First-principles data

* Pd7Ni (Fm-3m), no spin: mBEEF (remark: doubtful: it includes the strain energy of another functional's geometry) ΔE relative to the ferromagnetic (FM) start 382.4 meV per Ni atom
* Pt3Ni3Cd2 (Pmmm), no spin: BLYP (remark: doubtful: it includes the strain energy of another functional's geometry) ΔE relative to the ferromagnetic (FM) start 28.39 meV per Ni atom